Compound	System	Theory	Remark	Core-level N 1s binding energy (from the vacuum level of the adsorbate-free surface, calibrated to one measured line) [eV]
bare amorphous InGaZnO₄ substrate	N atom (bonded to 2 C and Zr) of intact adsorbed ZrCp(NMe2)3, θ = 0.86 nm⁻²	PBEsol ΔSCF on r²SCAN+rVV10 geometries	its lab check passed, but had no case like this; one small patch, and a learned potential made the glass; at best metastable, as a reacted form is lower	403.46